DFT results

HSE06 on r2SCAN geometries predicts that an O atom (neighbours Ga at 1.84 Å (which has 4 O), Ga at 1.90 Å (5 O), In at 2.13 Å (4 O); 3.03 Å from the defect) at interstitial H (charge -1; as H on metal; nearest metals In at 1.7 Å, Zn at 3.0 Å, Ga at 3.2 Å, Zn at 3.4 Å and Zn at 3.5 Å) in a-InGaZnO4 (cooling rate 270 K/ps) (remark: such values missed their lab check; a learned potential made the glass; usually not the lowest form at this charge) has a ¹⁷O QCC (C_Q) of 6.60 MHz and an asymmetry parameter η of the electric field gradient tensor of 0.16.
r2SCAN+rVV10 predicts that the reaction O-H* + SiHCl3 → O-SiCl3* + H2 on a-SiO2 (4.1 OH/nm²) (1.45 nm² supercell) (remark: one patch of a glass that a learned potential made; the slab has a lower form) has a transition-state Bader charge of the reacting Si atom of 3.04 e.